When PbZnSiS₄ (R3m, no. 160) (at 4.5 GPa) is calculated with PBE+D3(BJ), the average DOS within approximately ±0.2 eV of the Fermi level is 0.278 states/eV per atom.